Calculated properties

optB88-vdW//rev-vdW-DF2 gives CH₃CH₂CH₂C adsorbed on the Rh(211) surface (remark: the same calculation in rev-vdW-DF2 missed its lab check) a formation energy (against CH4(g) and H2(g)) of 2.08 eV. r²SCAN+rVV10 predicts that a free-standing (010) film of 6 cation layers cut from polar orthorhombic (Pca21) ZrO2 (polar axis c, with 2 NH3 taken up on each face per 27 Å² cell) (remark: not checked against measurements) has a spacing between cation layers 1 and 2 (counted from the surface, mean of both faces) of 2.338 Å, a spacing between cation layers 2 and 3 (counted from the surface, mean of both faces) of 2.710 Å and a spacing between cation layers 3 and 4 (counted from the surface, mean of both faces) of 2.354 Å. r2SCAN meta-GGA predicts that Ag on N's site in Nb2N (P-31m) (the lowest of the inequivalent sites, rich limits set by the pure elements or spontaneous vacancies, ignoring other compounds) (remark: not checked against measurements) has a solution energy (Nb-rich, Ag from bulk Ag) of 5.72 eV and a solution energy (N-rich, Ag from bulk Ag) of 8.88 eV. PBEsol + Kubo-Greenwood predicts that random substitution of vanadium by silicon in VSi₂ (P6₂22) (3.2 per 100 lattice sites, or 10% of the V sites, atoms at rest, averaged over directions) (remark: not checked against measurements; the host has few or slow carriers, so it may be off severalfold) has a residual resistivity of 150 μΩ cm and a residual resistivity per defect concentration of 47 μΩ cm per % of sites.